We ran HSE06 ΔSCF on r2SCAN+rVV10 geometries on a C atom (bonded to 3 H and C; C-C 1.48 Å) of intact adsorbed acetylacetone (enol) on hydroxylated monoclinic HfO2(-111) slab carrying 2.3 terminal OH groups, 2.3 bridging OH groups and 2.3 H2O molecules per square nanometer of surface (adsorbate coverage of 0.76 per nm²) (remark: its lab check passed, but had no case like this; at best metastable, as a reacted form is lower) and found that its C 1s binding energy (referenced to the vacuum level of the adsorbate-free surface, calibrated to one measured line) is 291.53 eV.

We ran HSE06 ΔSCF on r2SCAN+rVV10 geometries on a C atom (in a molecule with no bond to the surface; bonded to H, O and C) of intact adsorbed butanal on α-cristobalite SiO2(101) with 2.4 OSiMe3 and 2.4 OH per nm² (coverage 0.61 per nm²) (remark: its lab check passed, but had no case like this; one of several forms of this termination; at best metastable, as a reacted form is lower; less sure, as electrons probably drifted into a level that the hole pulls down) and found that its C 1s binding energy (referenced to the vacuum level of the adsorbate-free surface, calibrated to one measured line) is 292.97 eV.